Calculations on Hf-substituted perovskite SrTiO3 (4 Hf on Ti sites per 8 formula units) (single quasirandom configuration, fully relaxed at zero pressure) with PBEsol (remark: not checked against measurements) yield a formation energy relative to 0.5 perovskite SrTiO3 + 0.5 perovskite SrHfO3 of 79.1 meV per formula unit.
With LDA, we obtain for a (001) superlattice of perovskite SrTiO3 and SrHfO3 (1 and 1 cation planes in turn, stress-free) (remark: not checked against measurements) a formation energy relative to 0.5 perovskite SrTiO3 + 0.5 perovskite SrHfO3 of 67.8 meV per formula unit.